Simulation summary

Formula & Symmetry & System & Theory & E_vac − E_VBM [eV] \\
\hline
SrMg2O3 & Immm & (001) surface plane, terminated by SrO over Mg, from the bulk band edges & r²SCAN & 4.1 \\